MS-PBEl predicts that Sn_i[0] in Mg6Sn5Bi (C2/m, #12) (supercell of 24 atoms) has a density of states within about 0.4 eV of the Fermi energy of 0.395 states/eV per atom.
r2SCAN+SOC gives Ti4IrAu(101) surface (P4/mmm, #123) (t_film = 11.6 Å) a density of states within about 0.2 eV of the Fermi energy of 0.653 states/eV per atom.
optB88-vdW predicts that Hf2Rh2Au(101) surface (P4/mbm, #127) (t_film = 10.3 Å) (remark: doubtful: it includes the strain energy of another functional's geometry) has a surface energy γ of 2.0 J m-2.
PBEsol predicts that a neutral O interstitial in NaN3 (R-3m) (32-atom cell, N-rich) has a defect formation energy of 0.4 eV.
HSE06+D3(BJ) gives a neutral I vacancy (site 2 of 2) in SnI2O6F2 (P21) (44-atom cell, from the pure elements) (remark: doubtful: it includes the strain energy of another functional's geometry) a defect formation energy of 4.2 eV.
PBEsol gives Sn_Bi in a sheet of NiBi2F8 (substitution level 1/6) (remark: not the ground state; doubtful) an IP of 6.5 eV.
HSE06 gives a film, in (001) orientation, of AgSnMnTe3 (ca. 9 Å thick, in the ordered crystal's own setting) a theoretical electronic band gap of 0.0 eV.
HSE06 gives Ca_Sr in BaSr2Pd (Cmcm, #63) (substitution level 1/12) a substitution energy E_sub of 0.0 eV.
PBEsol predicts that Ta5As2P3 (P-6m2) has a density of states within about 0.4 eV of the Fermi energy of 0.183 states/eV per atom.
r²SCAN gives Fe_In[0] in Ti6FeIn2 (P-62m, #189) (27-site supercell, all Δμ = 0 relative to the elemental phases) a defect formation energy of 1.4 eV.
r²SCAN predicts that a neutral O vacancy (site 1 of 2) in TaO2F (Imma) (32-atom cell) (remark: doubtful: the moment doesn't fit the electron count, so bands are partly filled on this k-mesh) has a theoretical largest energy gap near the Fermi level of 2.957 eV and a theoretical occupied-unoccupied gap of 0.000 eV. In experiments on undoped TaO2F (Pm-3m), the optical gap is 4.1 eV (powder, diffuse reflectance).
BEEF-vdW gives In_Ga in Ga2Al2AsSb3 (P-4m2, #115) (substitution level 1/8) a substitution energy E_sub of 0.2 eV.